DFT results

According to WC, tetragonal PbVO3 (ferromagnetic) has an electronic density of states near the Fermi level (within about 0.4 eV) of 0.349 states/eV per atom, a DOS spin polarization near EF of 94.11 % and a highest spin moment of any atom of 0.778 Bohr magnetons. At the LAK level, HfMoTi2O8 [Cmmm] shows an electronic density of states near the Fermi level (within about 0.4 eV) of 0.135 states/eV per atom, a DOS spin polarization near EF of 96.79 % and a highest spin moment of any atom of 1.567 Bohr magnetons. At the rev-vdW-DF2 level, Mo2Re2SSe7 [#156] (P = 2 GPa) shows an electronic density of states near the Fermi level (within about 0.4 eV) of 0.551 states/eV per atom. According to GGA-PBEsol, Ni4GeSi3 [Pmc21] has an electronic density of states near the Fermi level (within about 0.4 eV) of 0.277 states/eV per atom. According to GGA-PBE, LaYRu6Sn4 [#191] has an electronic density of states near the Fermi level (within about 0.4 eV) of 1.082 states/eV per atom, a DOS spin polarization near EF of -13.53 % and a highest spin moment of any atom of 0.371 Bohr magnetons. According to GGA-PBEsol, CrFe2 [#69] has an electronic density of states near the Fermi level (within about 0.4 eV) of 0.985 states/eV per atom and a highest spin moment of any atom of 1.990 Bohr magnetons. At the GGA-PBEsol level, ZrMo5N6 [#12] (under biaxial strain of -0.8% in the (001) plane) shows an electronic density of states near the Fermi level (within about 0.4 eV) of 0.393 states/eV per atom, a strain-induced change in total energy of 2.855 meV per atom and an average in-plane stress (tensile positive) of -5.407 GPa. At the GGA-PBEsol level, Nb5N6 [P63/mcm] (+1% biaxial strain in the (11-20) plane) (remark: doubtful) shows an electronic density of states near the Fermi level (within about 0.4 eV) of 0.291 states/eV per atom. At the GGA-PBEsol level, Rh5Ga2As [#55] (+1.5% (100) biaxial strain, out-of-plane dimension fixed) shows an electronic density of states near the Fermi level (within about 0.4 eV) of 0.556 states/eV per atom and an average in-plane stress (tensile positive) of 7.044 GPa. According to RPBE, MnIr2NiAl4 [#65] (constrained to the MnCo2NiAl4 lattice) has an electronic density of states near the Fermi level (within about 0.4 eV) of 0.393 states/eV per atom, a DOS spin polarization near EF of -31.43 % and a highest spin moment of any atom of 1.028 Bohr magnetons. According to LDA, IrCo2Cu2Al10 [#99] (under biaxial strain of +1% in the (001) plane) has an electronic density of states near the Fermi level (within about 0.4 eV) of 0.445 states/eV per atom. At the GGA-PBE level, HfNb7C2N6 [#25] (under biaxial strain of -2.4% in the (100) plane) shows an electronic density of states near the Fermi level (within about 0.4 eV) of 0.430 states/eV per atom, a strain-induced change in total energy of 31.07 meV per atom and an average in-plane stress (tensile positive) of -19.25 GPa. According to LDA, Si7C3Ge4 [#160] has an electronic density of states near the Fermi level (within about 0.4 eV) of 0.126 states/eV per atom. At the WC level, CrFeGa2 [#123] (uniaxial [110] strain of +2.4%) shows an electronic density of states near the Fermi level (within about 0.4 eV) of 0.749 states/eV per atom and a highest spin moment of any atom of 3.025 Bohr magnetons. At the PW91 level, Ti2TaC2Si [#186] shows an electronic density of states near the Fermi level (within about 0.4 eV) of 0.308 states/eV per atom. According to GGA-PBEsol, Pb2SnSe3 [#47] has an electronic density of states near the Fermi level (within about 0.4 eV) of 0.398 states/eV per atom. At the LDA level, Ti3Rh5 [Pbam] (+2.25% shear strain between [100] and [001]) shows an electronic density of states near the Fermi level (within about 0.4 eV) of 0.524 states/eV per atom. At the GGA-PBE level, NaYIr5Ag5 [#35] (P = 3 GPa) shows an electronic density of states near the Fermi level (within about 0.4 eV) of 0.625 states/eV per atom. At the LDA level, CoP3 [Im-3] (remark: doubtful) shows an electronic density of states near the Fermi level (within about 0.4 eV) of 0.056 states/eV per atom. According to r²SCAN, CoIr [#99] has an electronic density of states near the Fermi level (within about 0.4 eV) of 1.051 states/eV per atom, a DOS spin polarization near EF of -36.63 % and a highest spin moment of any atom of 2.039 Bohr magnetons. At the GGA-PBEsol level, Hf4ZrTa5Si6 [#143] (under biaxial strain of +1.2% in the (0001) plane) shows an electronic density of states near the Fermi level (within about 0.4 eV) of 0.659 states/eV per atom, a strain-induced change in total energy of 6.057 meV per atom and an average in-plane stress (tensile positive) of 4.753 GPa. At the GGA-PBE level, CuIn4GaS8 [#216] (under biaxial strain of -2% in the (111) plane) shows an electronic density of states near the Fermi level (within about 0.4 eV) of 0.074 states/eV per atom, a strain-induced change in total energy of 8.158 meV per atom and an average in-plane stress (tensile positive) of -2.872 GPa. At the LDA level, PtGe2 [#64] shows an electronic density of states near the Fermi level (within about 0.4 eV) of 0.320 states/eV per atom. According to r²SCAN, VWSe2Te2 [P3m1] has an electronic density of states near the Fermi level (within about 0.4 eV) of 0.206 states/eV per atom, a DOS spin polarization near EF of -25.06 % and a highest spin moment of any atom of 1.022 Bohr magnetons.